Simulation summary

With RPBE on r²SCAN+rVV10 geometries, we obtain for a shorted capacitor of polar (Pca21) HfO2 (111) between Ru(0001) electrodes (6 cation planes thick, hcp Ru strained to fit the film, abrupt single-domain model, polarization counted from cubic fluorite, with 1/2 F added for each outermost cation at its top interface, at the top electrode) (remark: the same calculation in r2SCAN+rVV10 missed its lab check; includes any change in the interface's bonding) a Φ_n(P away from electrode) − Φ_n(P toward electrode) of 0.32 eV. Calculations on a slab of Pca2_1 Hf0.5Zr0.5O2(001) in contact on both sides with the Si face of short-circuited CoSi2(001) electrodes (8 cation planes thick, ordered alloy, fluorite-type CoSi2 strained to fit the film, abrupt single-domain model, polarization counted from cubic fluorite, with 1/2 O removed and 1/2 F added for each outermost cation at its top interface, at the top electrode) with PBEsol on r²SCAN+rVV10 geometries (remark: the same calculation in r2SCAN+rVV10 missed its lab check; the electrode is strained by up to 5.1%; includes any change in the interface's bonding) yield a Φ_n(P away from electrode) − Φ_n(P toward electrode) of -0.62 eV. With LDA on r²SCAN+rVV10 geometries, we obtain for a short-circuited LaNiO3(001)/Hf0.5Zr0.5O2(001)/LaNiO3(001) capacitor with a polar Pca2_1 film and NiO2-terminated electrodes (8 cation planes thick, ordered alloy, cubic perovskite LaNiO3 strained to fit the film, abrupt single-domain model, polarization counted from cubic fluorite) (remark: the same calculation in r2SCAN+rVV10 missed its lab check; the electrode is strained by up to 6.2%; an electrode reconstructed; a band edge is near the Fermi level in r2SCAN+rVV10, so carriers may spill into the film; includes any change in the interface's bonding) a Φ_n(P away from electrode) − Φ_n(P toward electrode) of 0.00 eV. Calculations on a polar Pca2_1 Hf0.5Zr0.5O2(001) slab between the Ti faces of two TiN(111) electrodes shorted together (8 cation planes thick, ordered alloy, rock-salt TiN strained to fit the film, abrupt single-domain model, polarization counted from cubic fluorite, with 1/6 O removed for each outermost cation at its top interface, at the top electrode) with spin-polarized r²SCAN+rVV10 on geometries relaxed without spin (remark: the same calculation in r2SCAN+rVV10 missed its lab check; a band edge is near the Fermi level in r2SCAN+rVV10, so carriers may spill into the film; electrons in the film probably pin an interface's barrier; includes any change in the interface's bonding) yield a Φ_n(P away from electrode) − Φ_n(P toward electrode) of 0.54 eV. Calculations on (001)-oriented polar orthorhombic Hf0.5Zr0.5O2 (space group Pca2_1) between short-circuited (110)-oriented tungsten electrodes (8 cation planes thick, ordered alloy, bcc W strained to fit the film, abrupt single-domain model, polarization counted from cubic fluorite, with Sr in place of all the outermost cations and 1 O removed for each outermost cation at its top interface, at the top electrode) with TASK on r²SCAN+rVV10 geometries (remark: the same calculation in r2SCAN+rVV10 missed its lab check; includes any change in the interface's bonding) yield a Φ_n(P away from electrode) − Φ_n(P toward electrode) of -1.59 eV. With LDA on r²SCAN+rVV10 geometries, we obtain for a slab of Pca2_1 ZrO2(001) in contact on both sides with the Ni face of short-circuited NiSi2(001) electrodes (8-cation-layer film, CaF2-type NiSi2 electrodes strained to the film's lattice, monodomain, sharp interfaces, polarization referenced to the cubic fluorite phase) (remark: the same calculation in r2SCAN+rVV10 missed its lab check; the electrode is strained by up to 5.8%; includes any change in the interface's bonding) a Φ_n(P away from electrode) − Φ_n(P toward electrode) of -0.58 eV. With TASK on r²SCAN+rVV10 geometries, we obtain for a polar Pca2_1 HfO2(001) slab between the Ti faces of two TiN(111) electrodes shorted together (8 cation planes thick, rock-salt TiN strained to fit the film, abrupt single-domain model, polarization counted from cubic fluorite, with 1/2 F added for each outermost cation at its top interface, at the bottom electrode) (remark: the same calculation in r2SCAN+rVV10 missed its lab check; includes any change in the interface's bonding) a Φ_n(P away from electrode) − Φ_n(P toward electrode) of -0.19 eV. Calculations on a shorted capacitor of polar (Pca21) HfO2 (001) between N-ended WN(0001) electrodes (8 cation planes thick, NiAs-type WN strained to fit the film, abrupt single-domain model, polarization counted from cubic fluorite) with RPBE on r²SCAN+rVV10 geometries (remark: the same calculation in r2SCAN+rVV10 missed its lab check; the electrode is strained by up to 6.7%; an electrode reconstructed; includes any change in the interface's bonding) yield a Φ_n(P away from electrode) − Φ_n(P toward electrode) of -3.02 eV. Calculations on (001)-oriented polar orthorhombic ZrO2 (space group Pca2_1) between short-circuited (111)-oriented platinum electrodes (monodomain ferroelectric 8 cation layers thick, fcc Pt strained to be commensurate with it, sharp interfaces, zero of polarization at cubic fluorite) with LDA on r²SCAN+rVV10 geometries (remark: the same calculation in r2SCAN+rVV10 missed its lab check; the electrode is strained by up to 5.3%; an electrode reconstructed; includes any change in the interface's bonding) yield a Φ_n(P away from electrode) − Φ_n(P toward electrode) of -0.40 eV. Calculations on (001)-oriented polar orthorhombic Hf0.5Zr0.5O2 (space group Pca2_1) between short-circuited (110)-oriented palladium electrodes (single-domain ordered-alloy film of 8 cation layers, abrupt interfaces, fcc-Pd coherently strained to the film, cubic fluorite as the polarization reference) with RPBE on r²SCAN+rVV10 geometries (remark: the same calculation in r2SCAN+rVV10 missed its lab check; an electrode reconstructed; includes any change in the interface's bonding) yield a Φ_n(P away from electrode) − Φ_n(P toward electrode) of -0.48 eV. With PBEsol on r²SCAN+rVV10 geometries, we obtain for an MFM capacitor of tetragonal (P4mm) PbZr0.5Ti0.5O3 (001) with its Ni-terminated NiAl(001) top and bottom electrodes shorted (17 cation planes thick, ending in PbO, ordered alloy, CsCl-type NiAl strained to fit the film, abrupt single-domain model) (remark: the same calculation in r2SCAN+rVV10 missed its lab check; includes any change in the interface's bonding) a Φ_n(P away from electrode) − Φ_n(P toward electrode) of 0.68 eV. Calculations on (001)-oriented polar orthorhombic ZrO2 (space group Pca2_1) between short-circuited (110)-oriented tungsten electrodes (8 cation planes thick, bcc W strained to fit the film, abrupt single-domain model, polarization counted from cubic fluorite, with 1/2 O removed and 1/2 F added for each outermost cation at its top interface, at the top electrode) with LDA on r²SCAN+rVV10 geometries (remark: the same calculation in r2SCAN+rVV10 missed its lab check; includes any change in the interface's bonding) yield a Φ_n(P away from electrode) − Φ_n(P toward electrode) of -0.12 eV.